Simulation summary

Formula	Space group	System	Theory	Result
LaN5Sr3W	P21/c	-	PET-MAD, harmonic, on a structure that the potential relaxed and DFT didn't	MLIP-predicted lowest ω_opt(Γ) (< 0 if imaginary) 22 cm⁻¹; ω_max(Γ) (MLIP, no LO-TO splitting) 871 cm⁻¹; lowest phonon frequency at cell-doubling wavevectors from a machine-learning potential (negative if imaginary) -6 cm⁻¹; maximum phonon frequency (machine-learning potential) 872 cm⁻¹
CsClO4	Cmcm	-	a learned potential, harmonic, on a structure that the potential relaxed and DFT didn't	MLIP-predicted lowest ω_opt(Γ) (< 0 if imaginary) 5 cm⁻¹; ω_max(Γ) (MLIP, no LO-TO splitting) 1191 cm⁻¹; lowest phonon frequency at cell-doubling wavevectors from a machine-learning potential (negative if imaginary) -22 cm⁻¹; frequency of the most unstable phonon mode with a machine-learned interatomic potential (negative, or 0 if all modes are stable) -22 cm⁻¹; maximum phonon frequency (machine-learning potential) 1191 cm⁻¹
Zn4HfN4	Cmcm	-	PET-MAD, harmonic, on a structure that the potential relaxed and DFT didn't	MLIP-predicted lowest ω_opt(Γ) (< 0 if imaginary) 85 cm⁻¹; ω_max(Γ) (MLIP, no LO-TO splitting) 725 cm⁻¹; lowest phonon frequency at cell-doubling wavevectors from a machine-learning potential (negative if imaginary) 66 cm⁻¹; frequency of the most unstable phonon mode with a machine-learned interatomic potential (negative, or 0 if all modes are stable) 0 cm⁻¹; maximum phonon frequency (machine-learning potential) 730 cm⁻¹; average phonon frequency from a machine-learning interatomic potential 313 cm⁻¹
CrGeY6	Amm2	-	PET-OMat, harmonic, on a structure that the potential relaxed and DFT didn't	MLIP-predicted lowest ω_opt(Γ) (< 0 if imaginary) 57 cm⁻¹; ω_max(Γ) (MLIP, no LO-TO splitting) 169 cm⁻¹; lowest phonon frequency at cell-doubling wavevectors from a machine-learning potential (negative if imaginary) 32 cm⁻¹; frequency of the most unstable phonon mode with a machine-learned interatomic potential (negative, or 0 if all modes are stable) 0 cm⁻¹; maximum phonon frequency (machine-learning potential) 187 cm⁻¹; average phonon frequency from a machine-learning interatomic potential 109 cm⁻¹
Cu3Sb3Y	P4/nmm	-	PET-MAD, harmonic, on a structure that the potential relaxed and DFT didn't	MLIP-predicted lowest ω_opt(Γ) (< 0 if imaginary) -46 cm⁻¹; ω_max(Γ) (MLIP, no LO-TO splitting) 199 cm⁻¹; lowest phonon frequency at cell-doubling wavevectors from a machine-learning potential (negative if imaginary) -46 cm⁻¹; frequency of the most unstable phonon mode with a machine-learned interatomic potential (negative, or 0 if all modes are stable) -46 cm⁻¹; maximum phonon frequency (machine-learning potential) 210 cm⁻¹
Cu3InO3	P2/c	-	PET-MAD, harmonic, on a structure that the potential relaxed and DFT didn't	MLIP-predicted lowest ω_opt(Γ) (< 0 if imaginary) 10 cm⁻¹; ω_max(Γ) (MLIP, no LO-TO splitting) 706 cm⁻¹; lowest phonon frequency at cell-doubling wavevectors from a machine-learning potential (negative if imaginary) 5 cm⁻¹; frequency of the most unstable phonon mode with a machine-learned interatomic potential (negative, or 0 if all modes are stable) 0 cm⁻¹; maximum phonon frequency (machine-learning potential) 706 cm⁻¹; average phonon frequency from a machine-learning interatomic potential 282 cm⁻¹
Be4MgN4Zn	P2/m	element: Zn	a learned potential, harmonic, on a structure that the potential relaxed and DFT didn't	MLIP-predicted lowest ω_opt(Γ) (< 0 if imaginary) 146 cm⁻¹; ω_max(Γ) (MLIP, no LO-TO splitting) 895 cm⁻¹; lowest phonon frequency at cell-doubling wavevectors from a machine-learning potential (negative if imaginary) 106 cm⁻¹; frequency of the most unstable phonon mode with a machine-learned interatomic potential (negative, or 0 if all modes are stable) 0 cm⁻¹; maximum phonon frequency (machine-learning potential) 1018 cm⁻¹; average phonon frequency from a machine-learning interatomic potential 541 cm⁻¹
Ba2O3Sn	P21/c	-	PET-MAD, harmonic, on a structure that the potential relaxed and DFT didn't	MLIP-predicted lowest ω_opt(Γ) (< 0 if imaginary) 39 cm⁻¹; ω_max(Γ) (MLIP, no LO-TO splitting) 602 cm⁻¹; lowest phonon frequency at cell-doubling wavevectors from a machine-learning potential (negative if imaginary) 29 cm⁻¹; frequency of the most unstable phonon mode with a machine-learned interatomic potential (negative, or 0 if all modes are stable) 0 cm⁻¹; maximum phonon frequency (machine-learning potential) 606 cm⁻¹; average phonon frequency from a machine-learning interatomic potential 214 cm⁻¹
As3Ca3Zr4	Cmcm	-	PET-MAD, harmonic, on a structure that the potential relaxed and DFT didn't	MLIP-predicted lowest ω_opt(Γ) (< 0 if imaginary) 35 cm⁻¹; ω_max(Γ) (MLIP, no LO-TO splitting) 245 cm⁻¹; lowest phonon frequency at cell-doubling wavevectors from a machine-learning potential (negative if imaginary) 18 cm⁻¹; frequency of the most unstable phonon mode with a machine-learned interatomic potential (negative, or 0 if all modes are stable) 0 cm⁻¹; maximum phonon frequency (machine-learning potential) 245 cm⁻¹; average phonon frequency from a machine-learning interatomic potential 152 cm⁻¹
BaLaNbO5	P-1	-	PET-MAD, harmonic, on a structure that the potential relaxed and DFT didn't	MLIP-predicted lowest ω_opt(Γ) (< 0 if imaginary) 68 cm⁻¹; ω_max(Γ) (MLIP, no LO-TO splitting) 740 cm⁻¹; lowest phonon frequency at cell-doubling wavevectors from a machine-learning potential (negative if imaginary) 31 cm⁻¹; frequency of the most unstable phonon mode with a machine-learned interatomic potential (negative, or 0 if all modes are stable) 0 cm⁻¹; maximum phonon frequency (machine-learning potential) 764 cm⁻¹; average phonon frequency from a machine-learning interatomic potential 290 cm⁻¹
Ba2Sc2Te5	Pnma	-	PET-MAD, harmonic, on a structure that the potential relaxed and DFT didn't	MLIP-predicted lowest ω_opt(Γ) (< 0 if imaginary) 27 cm⁻¹; ω_max(Γ) (MLIP, no LO-TO splitting) 255 cm⁻¹; lowest phonon frequency at cell-doubling wavevectors from a machine-learning potential (negative if imaginary) 16 cm⁻¹; frequency of the most unstable phonon mode with a machine-learned interatomic potential (negative, or 0 if all modes are stable) 0 cm⁻¹; maximum phonon frequency (machine-learning potential) 255 cm⁻¹; average phonon frequency from a machine-learning interatomic potential 106 cm⁻¹
CaSc2O4	Cmcm	-	a learned potential, harmonic, on a structure that the potential relaxed and DFT didn't	MLIP-predicted lowest ω_opt(Γ) (< 0 if imaginary) 91 cm⁻¹; ω_max(Γ) (MLIP, no LO-TO splitting) 700 cm⁻¹; lowest phonon frequency at cell-doubling wavevectors from a machine-learning potential (negative if imaginary) 60 cm⁻¹; frequency of the most unstable phonon mode with a machine-learned interatomic potential (negative, or 0 if all modes are stable) 0 cm⁻¹; maximum phonon frequency (machine-learning potential) 768 cm⁻¹; average phonon frequency from a machine-learning interatomic potential 363 cm⁻¹